CaCd2ZnSe4 (R3m)
functional: DFT (PBEsol)
calculated Eg (direct): 0.776 eV

Ti4ZrV3C4 (R3m)
functional: rev-vdW-DF2
density of electronic states g(E) within roughly 0.4 eV on either side of the Fermi level: 0.801 states/eV per atom

TaNb2W3C3 (P3m1)
functional: hybrid DFT (HSE06)
remark: doubtful: it includes the strain energy of another functional's geometry
ΔHf: -0.4 eV atom⁻¹

YTeI (P4/nmm)
functional: MS2
atomic volume: 31 Å3/atom